DFT results

harmonic transition-state theory on rev-vdW-DF2 run on Br loss from SiBr3* to give SiBr2* and Br* on the Si-terminated (10-11) facet of hexagonal-phase MoSi2 (remark: this method missed its lab check on barriers; the surface itself rearranges) finished: log10 of the forward rate constant in s⁻¹ at 200 °C = 11.6, log10 of the forward rate constant in s⁻¹ at 300 °C = 11.8, log10 of the forward rate constant in s⁻¹ at 400 °C = 12.0, log10 of the reverse reaction rate per site in s⁻¹ at unit coverages and 300 °C = 3.6
harmonic transition-state theory on RPBE//rev-vdW-DF2 run on HCl* + O* -> OH* + Cl* step on the Mo(110) slab (remark: no saddle, as the path falls straight to the products) finished: log₁₀(k_1/s⁻¹), forward step, per site with θ = 1 for each adsorbed reactant, T = 200 °C = 12.6, log₁₀(k_1/s⁻¹), forward step, per site with θ = 1 for each adsorbed reactant, T = 300 °C = 12.6, log₁₀(k_1/s⁻¹), forward step, per site with θ = 1 for each adsorbed reactant, T = 400 °C = 12.6, log10 of the reverse reaction rate per site in s⁻¹ at unit coverages and 300 °C = 4.9
harmonic transition-state theory on optB88-vdW//rev-vdW-DF2 run on conversion of adsorbed Ti(NH2)Cl to adsorbed Ti(HCl)(NH) on the N/Ti-terminated TiN(100) surface (remark: the same calculation in rev-vdW-DF2 missed its lab check on barriers) finished: log10 of the forward rate constant in s⁻¹ at 200 °C = -17.8, log10 of the forward rate constant in s⁻¹ at 300 °C = -12.1, log10 of the forward rate constant in s⁻¹ at 400 °C = -8.1, decadic logarithm of the backward rate coefficient in s⁻¹ at 300 °C = 11.7
harmonic transition-state theory on r²SCAN+rVV10//rev-vdW-DF2 run on reaction MoHCp2* → MoH(Cp)* + (Cp)* on Mo/N-terminated β-Mo2N(001) (remark: the same calculation in rev-vdW-DF2 missed its lab check on barriers; no saddle, as the path falls straight to the products) finished: log10 of the forward rate constant in s⁻¹ at 200 °C = 12.6, log10 of the forward rate constant in s⁻¹ at 300 °C = 12.6, log10 of the forward rate constant in s⁻¹ at 400 °C = 12.7, log10 of the reverse reaction rate per site in s⁻¹ at unit coverages and 300 °C = 8.9
harmonic transition-state theory on optB88-vdW//rev-vdW-DF2 run on reaction Hf(N(CH3)2)2N* + H* → Hf(N(CH3)2)N* + HN(CH3)2* on Hf/N-terminated HfN(100) (remark: the same calculation in rev-vdW-DF2 missed its lab check on barriers; the program warned about an electronic state; the saddle is only one stage's, and another may be higher; a much lower path may exist; DFT didn't follow the whole path) finished: log₁₀(k_1/s⁻¹), forward step, per site with θ = 1 for each adsorbed reactant, T = 200 °C = -15.1, log₁₀(k_1/s⁻¹), forward step, per site with θ = 1 for each adsorbed reactant, T = 300 °C = -10.1, log₁₀(k_1/s⁻¹), forward step, per site with θ = 1 for each adsorbed reactant, T = 400 °C = -6.7, log10 of the reverse reaction rate per site in s⁻¹ at unit coverages and 300 °C = 5.0
harmonic transition-state theory on rev-vdW-DF2 run on reaction RhCl(PF3)2* + Si* → Rh(PF3)2* + SiCl* on Si-terminated MnP-type RhSi(011) (axes b < a < c) (remark: this method missed its lab check on barriers; a lower minimum lies just before the saddle) finished: log₁₀(k_1/s⁻¹), forward step, per site with θ = 1 for each adsorbed reactant, T = 200 °C = 9.0, log₁₀(k_1/s⁻¹), forward step, per site with θ = 1 for each adsorbed reactant, T = 300 °C = 9.6, log₁₀(k_1/s⁻¹), forward step, per site with θ = 1 for each adsorbed reactant, T = 400 °C = 10.1
harmonic transition-state theory on rev-vdW-DF2 run on the reaction RuH2(PF3)3* → RuH(PF3)3* + H* on Ru(0001) (remark: this method missed its lab check on barriers) finished: log10 of the forward rate constant in s⁻¹ at 200 °C = 11.6, log10 of the forward rate constant in s⁻¹ at 300 °C = 11.8, log10 of the forward rate constant in s⁻¹ at 400 °C = 12.0, log10 of the reverse reaction rate per site in s⁻¹ at unit coverages and 300 °C = 10.2
harmonic transition-state theory on optB88-vdW//rev-vdW-DF2 run on CH2CHCH2 + O → CH2CHCH + OH reaction with all species adsorbed on Ir(211) (remark: the same calculation in rev-vdW-DF2 missed its lab check on barriers) finished: log₁₀(k_1/s⁻¹), forward step, per site with θ = 1 for each adsorbed reactant, T = 200 °C = -4.7, log₁₀(k_1/s⁻¹), forward step, per site with θ = 1 for each adsorbed reactant, T = 300 °C = -1.6, log₁₀(k_1/s⁻¹), forward step, per site with θ = 1 for each adsorbed reactant, T = 400 °C = 0.5, log10 of the reverse reaction rate per site in s⁻¹ at unit coverages and 300 °C = 0.9